DFT results

With r2SCAN, we obtain for KPuGeO5 in C2/c a μ_Pu of 2.71 Bohr magnetons.
Calculations on Mo1 Se4 Ta1 in P-6m2, no. 187 with r2SCAN+rVV10 yield a μ_Ta of 0.35 Bohr magnetons.